With r2SCAN, we obtain for a Zn atom (with a share of the trapped electrons; neighbours O at 1.96 and 1.96 Å; nearest metal Zn at 2.37 Å; 4.57 Å from the defect) at interstitial H (charge -1; as a hydroxyl; nearest metals Zn at 2.4 Å, Zn at 2.4 Å, Ga at 2.5 Å, Zn at 2.9 Å and Zn at 3.1 Å) in amorphous Ga-Zn oxide (Ga:Zn = 1:2) (remark: such values missed their lab check; a learned potential made the glass; metals trap two of the electrons, and in HSE06 such forms are almost never as stable as charge +1; includes a lasting rearrangement of the glass) an electric quadrupole interaction constant C_Q(⁶⁷Zn) of 43.7 MHz and an asymmetry η_Q of the quadrupole coupling tensor of 0.42.
With r²SCAN on HSE06 geometries, we obtain for the Hf_{Al}–Si_{Al} center in θ-Al2O3 (charge +1, spin 1/2, on the Al site with 4 O at a mean 1.77 Å and the Al site with 6 O at a mean 1.93 Å, about Cs symmetry, nucleus: Al with 6 O at 1.84 to 2.01 Å, 4.38 Å from the atom with the most spin) (remark: this charge is never the stable one) an integrated spin magnetization in the atom's Voronoi volume of 0.008 electrons.
Calculations on Ag_{Al} in YAl3N4 (Cm) (ordered-alloy cell, site 2a, N coordination number 4, mean interatomic distance to these N atoms 1.96 Å) with HSE06 yield a lower end of the stable charge-state range of -2 e.
With optB86b-vdW, we obtain for BP on MoSSe in AbA Ba stacking, MoSSe ordered S-Mo-Se from the bottom (stacking order: bottom → top, anions: uppercase, in-plane lattices: strained to match) (remark: not checked against measurements; sensitive to the choice of valence shells) an interlayer separation measured between the facing planes of atoms of 3.526 Å.